- PdSn2 (Fm-3m), +3% uniaxial strain along [001], other dimensions held: r²SCAN lowest optical phonon at the zone centre (negative if imaginary) 109.9 cm⁻¹
- L12 Pt3Sn (Pm-3m), +1% biaxial strain in the (111) plane: vdW-DF-C09 lowest optical phonon at the zone centre (negative if imaginary) 87.29 cm⁻¹
- Cd2Hg4STe5 (P3m1): r²SCAN lowest optical phonon at the zone centre (negative if imaginary) 13.66 cm⁻¹
- monoclinic LaNbO4 (P2_1/c): r²SCAN lowest optical phonon at the zone centre (negative if imaginary) -189.7 cm⁻¹, mean electronic relative permittivity 5.175, long-wavelength refractive index (mean over directions) 2.275; vs measured: LaNbO4 (fergusonite, C2/c): refractive index = 2.077 (single crystal, least principal value)
- tetragonal NbCuZn2 (P4/mmm): HSE06 lowest optical phonon at the zone centre (negative if imaginary) 130.6 cm⁻¹
- trigonal HfCrSi2C4 (P3m1): HSE06 lowest optical phonon at the zone centre (negative if imaginary) 50.55 cm⁻¹
- orthorhombic Hf2SnSiO8 (Cmm2): PET-OMat-S (machine-learned potential) lowest optical phonon at the zone centre (negative if imaginary) 63.58 cm⁻¹
- tetragonal ScTiAg4Al2 (P4/mmm): PET-OMat-S (machine-learned potential) lowest optical phonon at the zone centre (negative if imaginary) 37.08 cm⁻¹